r2SCAN gives L12 LiAl3 (111) a work function of 3.99 eV.